r2SCAN predicts that VNbCu6Se8 in P-42m has a maximum thickness-shear electromechanical coupling coefficient k² of 1.1 %, a max. e31,f (clamped film) of 0.15 C m⁻² and a max. energy harvesting FoM of 0.33 GPa.
r2SCAN predicts that Ag2SrBaSe2F2 in P4mm has a maximum thickness-shear electromechanical coupling coefficient k² of 0.6 %, a max. e31,f (clamped film) of 0.16 C m⁻² and a max. energy harvesting FoM of 0.24 GPa.
r²SCAN+rVV10 and r²SCAN gives ZnCd4Te5 in R3m a maximum thickness-shear electromechanical coupling coefficient k² of 0.2 %, a max. e31,f (clamped film) of 0.07 C m⁻² and a max. energy harvesting FoM of 0.1 GPa.
r2SCAN gives Mg2AlVO6 in R3 a maximum thickness-shear electromechanical coupling coefficient k² of 44.3 %, a max. e31,f (clamped film) of 3.44 C m⁻² and a max. energy harvesting FoM of 44.9 GPa.
r²SCAN+U and HSE06 gives VLa3O6 in Cmc21 a maximum thickness-shear electromechanical coupling coefficient k² of 0.4 %, a max. e31,f (clamped film) of 0.40 C m⁻² and a max. energy harvesting FoM of 0.93 GPa.
r²SCAN+rVV10 and r²SCAN predicts that zinc-blende MgSe in F-43m has a maximum thickness-shear electromechanical coupling coefficient k² of 3.8 %, a max. e31,f (clamped film) of 0.25 C m⁻² and a max. energy harvesting FoM of 1.1 GPa.
r²SCAN+rVV10 and r²SCAN gives Sn2SeS3 in Cm a maximum thickness-shear electromechanical coupling coefficient k² of 0.1 %, a max. e31,f (clamped film) of 0.09 C m⁻² and a max. energy harvesting FoM of 0.06 GPa.
r2SCAN predicts that Ga2GeS in I-42d has a maximum thickness-shear electromechanical coupling coefficient k² of 3.3 %, a max. e31,f (clamped film) of 0.46 C m⁻² and a max. energy harvesting FoM of 1.7 GPa.